Simulation summary

According to DFT-LDA, Zr₈Ni₂AlGa (P422, No. 89) (remark: doubtful: it includes the strain energy of another functional's geometry) has an energy relative to the composition-weighted average of Zr₄NiAl and Zr₄NiGa in their P4/mcc forms of -2.140 meV atom⁻¹.